PBEsol predicts that CdNi5 (space group P-62m) has a formation energy from the elements of 0.11 eV/atom.
In experiments on unstrained Mn3Si (DO3, Fm-3m), the ordered moment is 1.72 μB (for Mn, B site). HSE06 predicts that Mn3Si (space group Pm-3n) (at the lattice parameters of Mo3Si) has a density of states N(E) averaged over approximately EF ± 0.2 eV of 0.410 states/eV per atom, a spin polarization near EF of -58.09 % and a maximum site-projected spin moment of 3.928 Bohr magnetons.